DFT results

1. AgInBr2 (P-3m1, trigonal): optB88-vdW volume 29.2 Å³ per atom
2. MgGePBi (R3m): PET-OMAD-S (machine-learned potential) volume 25.3 Å³ per atom
3. Cd3TeS2 (Cmc21): PET-OMAD-S (machine-learned potential) volume 27.5 Å³ per atom
4. MgSnP2 (P3m1, trigonal): DFT (PBE) volume 25.7 Å³ per atom